Calculated properties

Task: estimate the LDA result for SnPtSe4 (space group P2/m) (remark: doubtful).
Answer: density of states within about 0.2 eV of the Fermi level 0.106 states/eV per atom

Q: What does vdW-DF2 give for the (101) surface of Ni2B (space group I4/mcm) (8.0 Å film)?
A: The density of states within about 0.2 eV of the Fermi level is 0.602 states/eV per atom.

Task: estimate the PBEsol result for the (10-10) surface of hcp Ni (space group P63/mmc) (8.5 Å film).
Answer: density of states within about 0.2 eV of the Fermi level 1.754 states/eV per atom, spin polarisation near the Fermi level -80.18 % and largest spin moment on one atom 0.738 μB

Task: estimate the PBEsol result for the Au3CuSn4(10-10) surface (space group P-3m1) (film 11.1 angstroms in thickness).
Answer: density of states within about 0.2 eV of the Fermi level 0.478 states/eV per atom